r2SCAN run on pyrite-type PtSb2, +3% biaxial strain in the (001) plane, other dimensions held finished: density of states within about 0.4 eV of the Fermi level = 0.192 states/eV per atom, energy relative to the unstrained cell = 35.06 meV/atom, mean in-plane stress, positive in tension = 7.464 GPa
r2SCAN run on ordered ZnS0.25Se0.75 [Cm], Cm order with 46% unlike pairs finished: density = 5.029 g/cm³, mean distance to the nearest neighbour = 2.390 Å, lattice constant a = 13.70 Å, lattice constant b = 7.913 Å, lattice constant c = 6.853 Å, β of the conventional cell = 109.5 °